the gas-phase dissociation AlMe(OH2)⁺ → AlMe⁺ + H2O | ωB97M-V//ωB97X-D3(BJ) (remark: not checked against measurements) | dissociation energy D_0: 1.43 eV
elementary step CHCHCHCCCHO* + O* → CCHCHCCCHO* + OH* on Ir(211) | harmonic transition-state theory on rev-vdW-DF2 (remark: this method missed its lab check on barriers) | log10 of the forward rate constant in s⁻¹ at 200 °C, per site at unit coverages: -4.2 | log10 of the forward rate constant in s⁻¹ at 300 °C, per site at unit coverages: -1.2 | log10 of the forward rate constant in s⁻¹ at 400 °C, per site at unit coverages: 0.9 | log10(k_rev/s⁻¹) at 300 °C, per site at unit coverages: -2.1
InN, substitutional arsenic impurity at the nitrogen site (As_N), using elemental reference phases for the atomic chemical potentials | HSE06 (remark: an unsure finite-size correction; not checked against measurements) | midgap formation energy: 0.97 eV | q minimizing the formation energy E_f(q) at E_F = E_g/2 above the VBM: 0.00 e | charge-state 0 formation energy (E_F at the VB maximum): 0.97 eV
H_i in a-In-Ga-Zn-O (In:Ga:Zn = 1:1:2), mean of the values at the individual sites | HSE06 (remark: a learned potential made the glass; not checked against measurements; in r2SCAN it would probably ionise first at some sites) | lowest single-jump barrier, M–H → M′–H, charge -1: 0.80 eV
(2×1)-reconstructed Si(100) surface with one Si–OH and one Si–H per dimer, all Si–OH on the same side of the row, N atom (in C6H16HfN2; bonded to 2 C and Hf; one of 2 alike) of the adsorbed product of the step O-H* + O-Hf(NEtMe)3* → (O)2Hf(NEtMe)2* + HNEtMe (earlier: Hf(NEtMe)4 binds at O-H and loses NEtMe as HNEtMe), θ = 0.85 nm⁻² | r²SCAN ΔSCF on r²SCAN+rVV10 geometries (remark: its lab check passed, but had no case like this; the product may have lower forms) | N 1s XPS binding energy referred to the vacuum level of the surface before adsorption and calibrated to a single measured peak: 402.30 eV
amorphous In-Ga-Zn oxide (In:Ga:Zn = 2:1:1), O atom (bonded to 1 Ga and 2 Zn; 2.87 Å from the defect) at an O vacancy holding one H (charge -1; as H on metal; the missing O was bonded to 3 In and 1 Zn; nearest metals Zn at 1.9 Å, In at 2.2 Å, In at 2.2 Å, In at 2.8 Å and Zn at 3.5 Å) | r²SCAN (remark: such values missed their lab check; a learned potential made the glass; it may ionize in a larger cell; metals trap two of the electrons, and in HSE06 such forms are almost never as stable as charge +1) | ¹⁷O quadrupole coupling constant (C_Q): -4.99 MHz | electric field gradient asymmetry parameter: 0.74
bare Cu(111) versus amorphous SiO2 with 4.1 OH per nm², initial uptake of (cyclopentadienyl)tris(dimethylamido)hafnium after the inhibitor hexanethiol (100 Pa; a layer with a one-molecule gap in each cell wherever it stays), precursor at 10 Pa | transition-state theory on optB88-vdW//r²SCAN+rVV10 (no better than guessing on published processes) (remark: r2SCAN+rVV10 missed its lab check on sticking probabilities; first steps on ideal surfaces, not a film's selectivity; one patch of a glass that a learned potential made; the slab has a lower form; this approach missed its lab check on selectivity; uptake on Cu(111) is rough) | log10 uptake rate on Cu(111) minus log10 uptake rate on SiO2 at 150 °C: -38.1 | log10 uptake rate on Cu(111) minus log10 uptake rate on SiO2 at 250 °C: -32.1
the gas-phase dissociative electron attachment e⁻ + GeFBr3 → GeFBr2 + Br⁻ | r²SCAN-D4//ωB97X-D3(BJ) (remark: not checked against measurements) | minimum energy thermochemically required for the reaction at 0 K: -0.21 eV
o-HfO2 (Pca21, No. 29), vacancy-carbon pair (V_O–C_O), charge state -1, total spin 1/2, O sites with CN = 3 (avg. O–Hf 2.10 Å) and CN = 4 (avg. 2.18 Å), point group ≈ C1 | r²SCAN on HSE06 geometries (remark: this charge is never the stable one; the electron may be partly the host's own) | integrated spin density summed over all C sites: 0.07 electrons | integrated spin density summed over all Hf sites: 0.63 electrons | integrated spin density summed over all O sites: 0.30 electrons
gas-phase dissociative electron attachment e⁻ + InMe2(CH2Ph) → InMe2⁻ + CH2Ph | B2GP-PLYP-D3(BJ)//ωB97X-D3(BJ) (remark: not checked against measurements; spin-contaminated) | minimum energy thermochemically required for the reaction at 0 K: 1.17 eV
gas-phase reaction Mo(CH2CHCH2)4 → Mo(CH2CHCH2)2(CH2CHCH) + CH3CHCH2 | RPBE//PBE0-D3(BJ) (remark: the same calculation in ωB97M-V missed its lab check on main-group barriers) | ΔH‡_298 (single step): 213.4 kJ/mol
gas-phase reaction C6H5NH2 + Si(OCH3)(OSiH3)3 → Si(OH)(OSiH3)3 + C6H5NHCH3, second reactant: a molecular model of a methoxy group; surface modeled: silica | transition-state theory with Eckart tunneling on ωB97M-V//ωB97X-D3(BJ) (remark: not checked against measurements) | log₁₀[k_∞(100 °C)/(cm³ molec⁻¹ s⁻¹)]: -55.0 | log₁₀[k_∞(200 °C)/(cm³ molec⁻¹ s⁻¹)]: -46.9 | log₁₀[k_∞(300 °C)/(cm³ molec⁻¹ s⁻¹)]: -41.6 | log₁₀[k_∞(400 °C)/(cm³ molec⁻¹ s⁻¹)]: -37.8
amorphous mixed oxide of indium, gallium and zinc in the atomic proportions 1:3:6, random atom, defects: none | HSE06 ΔSCF on r²SCAN geometries (remark: not checked against measurements; a learned potential made the glass) | mean Ga 2p core-level binding-energy shift over 8 sites (relative to the Ga mean in the defect-free film): -0.06 eV | XPS binding-energy shift of Ga 2p from the gallium average in the defect-free film (lowest value among 8 sites): -0.37 eV | E_b(Ga 2p, highest of 8 sites) − E_b(Ga 2p, defect-free film mean): 0.36 eV | intersite spread in the chemical shift of the Ga 2p photoelectron binding energy (1σ, 8 sites): 0.22 eV | mean In 3d core-level binding-energy shift over 8 sites (relative to the In mean in the defect-free film): 0.09 eV | XPS binding-energy shift of In 3d from the indium average in the defect-free film (lowest value among 8 sites): -0.16 eV
amorphous SiO2 with 4.1 OH per nm², MoCl5 adsorbed on a full inhibitor layer of butanoic acid (bound by nPrCOOH + OH* → C4H7O2* + H2O; 3.4 per nm²), 1.45 nm² cell | r²SCAN+rVV10 (remark: not checked against measurements; one patch of a glass that a learned potential made; the slab has a lower form) | molecular adsorption energy (negative if bound): -1.27 eV
H2O2 adsorbed on bare W(110), coverage 0.88 per nm², reacted: split into 2 × OH (on W), 1 O-O bond opened | rev-vdW-DF2 (remark: the same calculation in r2SCAN+rVV10 missed its lab check; other products may be lower) | reactive adsorption energy relative to the gas-phase molecule (negative = exothermic): -6.04 eV
amorphous Si3N4 with 4.3 NH2 and 4.3 NH per nm², tetrakis(dimethylamido)hafnium adsorbed on a full inhibitor layer of 2,2,6,6-tetramethyl-3,5-heptanedione (enol) (bound by Hthd + NH2* → C11H19O2* + NH3; 1.7 per nm²), 1.16 nm² cell, gas at 10 Pa | transition-state theory on rev-vdW-DF2//r²SCAN+rVV10 (remark: not checked against measurements; one patch of a glass that a learned potential made; the slab has a lower form; with estimated vibrations) | log₁₀ of the equilibrium fractional surface coverage of the undissociated molecule at 250 °C, reactions excluded: -10.4
the gas-phase ion-pair formation e⁻ + OsO2Cl → OsO2⁺ + Cl⁻ + e⁻ | PBE0-D3(BJ)//ωB97X-D3(BJ) (remark: not checked against measurements) | minimum energy thermochemically required for the reaction at 0 K: 10.57 eV
a-Si:H supercell of composition H12Si108 (hydrogen atomic fraction 10%), one triplet O2 molecule, static, min.-energy site, 1 cell, d(center–nearest atom) = 2.8 Å in pristine glass, min. contact d(O···Si) = 2.49 Å | r²SCAN+rVV10 (remark: a learned potential made the glass; the search can miss sites where the gas takes an electron or reacts; for the intact gas, which may also react with the glass; the gas is partly an ion, which semilocal DFT favours; some of the gas's spin passes to the glass) | highest harmonic frequency of the guest (host atoms fixed): 1180 cm⁻¹ | harmonic vibrational frequency of the guest's 2nd highest mode with the glass atoms frozen: 230 cm⁻¹ | 3rd largest harmonic wavenumber of the guest species with the host immobilized: 150 cm⁻¹ | 4th highest harmonic frequency of the guest (host atoms fixed): 140 cm⁻¹ | 5th highest harmonic frequency of the guest (host atoms fixed): 110 cm⁻¹ | 6th highest harmonic frequency of the guest (host atoms fixed): 70 cm⁻¹
an isolated pair of neutral Mg and Sc atoms, lowest electronic state found, spin-unrestricted | scalar-relativistic r²SCAN | ⟨S**2⟩ at r = 1 Å: 3.87 | ⟨S**2⟩ at r = 1.1 Å: 3.83 | ⟨S**2⟩ at r = 1.2 Å: 3.84 | ⟨S**2⟩ at r = 1.3 Å: 3.86 | ⟨S**2⟩ at r = 1.4 Å: 3.88 | ⟨S**2⟩ at r = 1.5 Å: 3.87
gas-phase dissociation Fe(CO)4(CNMe) → Fe(CO)4 + CNMe, CNMe: methyl isocyanide | r²SCAN-D4//ωB97X-D3(BJ) (remark: not checked against measurements; the double hybrid and the other functionals disagree; a ground state's spin is unsure) | D_0: 2.06 eV
α-Al2O3(0001) slab with a fluorinated surface holding 10.2 F per nm², reaction Al(CH3)3* → Al vacancy + Al(CH3)3(g) at a top Al atom (originally bonded to 3 F and 3 O), rebuilt surface, 1.37 nm² simulation cell | HSE06-D3(BJ)//r²SCAN+rVV10 (remark: not checked against measurements; a state may be metastable; the starting site has a lower form; the surface has many rebuilt forms, and lower ones may exist) | desorption energy (E_des) of the etch product: 3.30 eV
4H-SiC, fluorine-nitrogen pair (F_i–N_C), 4H polytype, charge +1, spin 1/2, on the quasi-cubic site of C, about Cs symmetry, nucleus: Si with 1 N at 1.79 Å and 3 C at 1.86 to 1.88 Å, 1.79 Å from the atom with the most spin, mean of 2 alike | HSE06 (remark: this charge is never the stable one) | Voronoi spin population of the atom: -0.001 electrons | site-projected net spin of s character (PAW sphere): -0.002 electrons | local p-channel spin population (PAW-sphere projection): -0.008 electrons | d-orbital spin population in the atom's PAW sphere: 0.007 electrons
amorphous mixed oxide of indium, gallium and zinc in the atomic proportions 4:2:3, O atom (bonded to 1 Ga and 3 Zn; to 1 Ga and 2 Zn without the defect; 3.17 Å from the defect) at an O vacancy (charge 0; the missing O was bonded to 1 In, 1 Ga and 1 Zn; nearest metals Ga at 1.6 Å, Zn at 1.7 Å, In at 2.3 Å, In at 3.0 Å and Zn at 3.1 Å) | r²SCAN (remark: not checked against measurements; a learned potential made the glass; with the core hole its sign may differ) | initial-state O 1s core-level binding energy shift relative to the O average in the defect-free film: -0.27 eV | O 1s binding energy shift in the initial-state approximation, relative to the same atom without the defect: -0.14 eV
Hf-doped brookite TiO2 (1 Hf on Ti sites per 16 f.u.), no external stress | PBEsol (remark: the same calculation in r2SCAN+rVV10 missed its lab check; these methods wrongly put other TiO2 phases below rutile; the brookite cell's phonons weren't tested) | total-energy difference (this phase minus rutile): -42.9 meV per formula unit